We ran B3LYP on Al16Cu16GeTe16S15 (P1) and found that its calculated SOC-corrected band gap is 1.40 eV, its ρ_calc is 4.33 g/cm^3 and its signed distance to the hull of all other phases (positive above) is 70 meV per atom.